Simulation summary

With r2SCAN+rVV10, we obtain for Cl6 In1 Li2 Sc1 (space group No. 148) a theoretical band gap of 3.06 eV. Calculations on Al1 O6 Pb1 Te1 (space group No. 163) with HSE06 yield a theoretical band gap of 0.00 eV. Calculations on Ag2 Se4 Tl2 U1 (space group No. 12) with r2SCAN+rVV10 yield a theoretical band gap of 0.60 eV. Calculations on γ′-tetranickel nitride with r2SCAN yield a theoretical band gap of 0.00 eV. Calculations on Nb1 O6 Sr2 Tl1 (space group No. 14) with r2SCAN yield a theoretical band gap of 2.59 eV. Calculations on Cs2 Ga9 K1 (space group No. 119) with r2SCAN yield a theoretical band gap of 0.38 eV. Calculations on C3H7O5P (space group No. 14) with HSE06 yield a theoretical band gap of 6.91 eV. Calculations on Br1 I2 Na1 Sr1 (space group No. 11) with HSE06 yield a theoretical band gap of 4.80 eV.